First-principles data

With r²SCAN, we obtain for HoRh$_{2}$Si$_{2}$ (I4/mmm) a ΔE$_{f}$ of -1.2 eV/atom.